Calculated properties

Ni₃W/a-Al₂O₃
functional: r2SCAN
remark: a learned potential made the glass; this method failed a lab check: effective work function on HfO₂
metal gate effective work function: 4.392 eV

crystalline IrPt/a-HfSiO₄
functional: r2SCAN
remark: a learned potential made the glass; this method failed its lab check
metal gate effective work function: 5.655 eV

SbTi/a-Al₂O₃
functional: r2SCAN
remark: a learned potential made the glass; this method failed a lab check: effective work function on HfO₂
metal gate effective work function: 4.208 eV

crystalline Hf₃ScN₄/a-Al₂O₃, with 7 O/nm² at the interface
functional: r2SCAN
remark: a learned potential made the glass; this method failed its lab check
metal gate effective work function: 4.810 eV

AlTi/a-ZrO₂
functional: r2SCAN
remark: a learned potential made the glass; this method failed a lab check: effective work function on HfO₂
metal gate effective work function: 3.783 eV

crystalline W₃HfN₄/a-HfO₂, with 7 O/nm² at the interface
functional: r2SCAN
remark: a learned potential made the glass; this method failed its lab check
metal gate effective work function: 4.886 eV

crystalline Nb₃MoN₄/a-HfO₂, with 2 O/nm² at the interface
functional: r2SCAN
remark: a learned potential made the glass; this method failed its lab check
metal gate effective work function: 4.293 eV

CoTi/a-HfO₂
functional: r2SCAN
remark: a learned potential made the glass; this method failed a lab check: effective work function on HfO₂
metal gate effective work function: 3.682 eV

Cd/a-SiO₂
functional: r2SCAN
remark: a learned potential made the glass
metal gate effective work function: 3.808 eV
Φ_m,vac (separated metal slab): 3.887 eV
unrelaxed work of adhesion: 0.148 J m⁻²

IrNb on amorphous ZrO2
functional: r2SCAN
remark: a learned potential made the glass; this method failed a lab check: effective work function on HfO₂
metal gate effective work function: 4.206 eV

Bi₃Tc/a-Al₂O₃
functional: r2SCAN
remark: a learned potential made the glass; this method failed a lab check: effective work function on HfO₂
metal gate effective work function: 4.273 eV

InRu/a-SiO₂
functional: r2SCAN
remark: a learned potential made the glass
metal gate effective work function: 4.009 eV
Φ_m,vac (separated metal slab): 4.138 eV
unrelaxed work of adhesion: 0.114 J m⁻²

Mo₃Mn/a-ZrO₂
functional: r2SCAN
remark: a learned potential made the glass; this method failed a lab check: effective work function on HfO₂
metal gate effective work function: 4.033 eV

crystalline Nb₃YN₄/a-ZrO₂, with 4.5 O/nm² at the interface
functional: r2SCAN
remark: a learned potential made the glass; this method failed its lab check
metal gate effective work function: 4.307 eV

Zr₃Ga/a-Al₂O₃
functional: r2SCAN
remark: a learned potential made the glass; this method failed a lab check: effective work function on HfO₂
metal gate effective work function: 3.772 eV

largely disordered CrHf/a-HfSiO₄, with 4.5 O/nm² at the interface
functional: r2SCAN
remark: a learned potential made the glass; this method failed its lab check
metal gate effective work function: 4.091 eV

crystalline Al₃Re/a-ZrO₂
functional: r2SCAN
remark: a learned potential made the glass; this method failed its lab check
metal gate effective work function: 3.790 eV

Fe₃Cr/a-HfO₂
functional: r2SCAN
remark: a learned potential made the glass; this method failed a lab check: effective work function on HfO₂
metal gate effective work function: 4.174 eV

largely disordered PbTi/a-ZrO₂, with 7 O/nm² at the interface
functional: r2SCAN
remark: a learned potential made the glass; this method failed its lab check
metal gate effective work function: 3.993 eV

BiRu/a-HfO₂
functional: r2SCAN
remark: a learned potential made the glass; this method failed a lab check: effective work function on HfO₂
metal gate effective work function: 4.398 eV

Be₃Ir/a-HfO₂
functional: r2SCAN
remark: a learned potential made the glass; this method failed a lab check: effective work function on HfO₂
metal gate effective work function: 3.625 eV

Y₃Ni/a-SiO₂
functional: r2SCAN
remark: a learned potential made the glass
metal gate effective work function: 3.275 eV
Φ_m,vac (separated metal slab): 2.926 eV

crystalline W₃Ir/a-HfSiO₄, with 7 O/nm² at the interface
functional: r2SCAN
remark: a learned potential made the glass; this method failed its lab check
metal gate effective work function: 5.432 eV

crystalline Ru3Nb on amorphous Al2O3 with 7 O/nm² between them
functional: r2SCAN
remark: a learned potential made the glass; this method failed its lab check
metal gate effective work function: 5.362 eV

largely disordered CaZn/a-HfO₂, with 7 O/nm² at the interface
functional: r2SCAN
remark: a learned potential made the glass; this method failed its lab check
metal gate effective work function: 3.456 eV

crystalline ZrAlN2 on amorphous ZrO2 with 2 O/nm² between them
functional: r2SCAN
remark: a learned potential made the glass; this method failed its lab check
metal gate effective work function: 3.540 eV

crystalline Ni₃Pt/a-Al₂O₃
functional: r2SCAN
remark: a learned potential made the glass; this method failed its lab check
metal gate effective work function: 4.811 eV

CoMo/a-ZrO₂
functional: r2SCAN
remark: a learned potential made the glass; this method failed a lab check: effective work function on HfO₂
metal gate effective work function: 4.124 eV

crystalline CrNb/a-ZrO₂
functional: r2SCAN
remark: a learned potential made the glass; this method failed its lab check
metal gate effective work function: 3.679 eV

crystalline Hf₃Nb/a-Al₂O₃, with 4.5 O/nm² at the interface
functional: r2SCAN
remark: a learned potential made the glass; this method failed its lab check
metal gate effective work function: 3.783 eV

crystalline W₃NbC₄/a-Al₂O₃, with 7 O/nm² at the interface
functional: r2SCAN
remark: a learned potential made the glass; this method failed its lab check
metal gate effective work function: 4.978 eV

largely disordered Tl₃Mo/a-Al₂O₃, with 4.5 O/nm² at the interface
functional: r2SCAN
remark: a learned potential made the glass; this method failed its lab check
metal gate effective work function: 4.509 eV